| crystal | space group | theory | formation energy [eV atom⁻¹] |
|---|---|---|---|
| AsNbO4 | P-1, #2 | MACE-MPA-0 (machine-learned potential) | -2.14 |